DFT results

1. short-circuited Rh(001)/PbTiO3(001)/Rh(001) capacitor with a tetragonal P4mm film, 17 cation planes thick, ending in TiO2, fcc Rh strained to fit the film, abrupt single-domain model: LDA on r²SCAN+rVV10 geometries (remark: the same calculation in HSE06 missed its lab check; carriers spilled into the film in r2SCAN+rVV10, so barriers and fields reflect a pinned band edge, not the interface) Φ_n (P pointing away from the interface) 0.45 eV, E_C − E_F at the interface that the polarisation points towards -0.33 eV, hole Schottky barrier height with polarization pointing away from the interface 1.13 eV, depth of the valence-band maximum below the electrode Fermi level (P toward the interface) 1.92 eV